At the r2SCAN with semicore states level, an O atom (bonded to 1 In, 1 Ga and 1 Zn at 1.82 to 2.05 Å) in a-InGaZnO4 model prepared by cooling at 3 K/ps (defect-free, quenched sample 7) (remark: such values missed their lab check; a learned potential made the glass) shows a quadrupole coupling C_Q of ¹⁷O of 4.76 MHz.
According to ωB97M-V/SMD//B3LYP-D4 with 12 explicit outer waters and a learned potential's vibrations, the aqueous conversion of [MoO3(H2SiO4)]²⁻ (tetrahedral, singlet, ligand bound by 1 O, protonated at O ×2) to [MoO3(H3SiO4)(OH)]²⁻ (trigonal bipyramidal, singlet, ligand bound by 1 O, protonated at O ×3) (balanced by liquid water; ligand, in any protonation state: silicate) (remark: not checked against measurements; unsure by about 10 kJ/mol) has a standard Gibbs energy change at 25 °C of 22.0 kJ/mol.